HgTl₂CsBr₆ (Cm) / r2SCAN+rVV10 / electrons per atom (filled shells, Cs 5p) 6.0 / band centre from the Fermi level (filled shells, Cs 5p) -7.80 eV / electrons per atom (filled shells, Tl 6s) 1.8 / band centre from the Fermi level (filled shells, Tl 6s) -4.37 eV / electrons per atom (filled shells, Tl 6p) 1.1 / electrons per atom (filled shells, Hg 5d) 10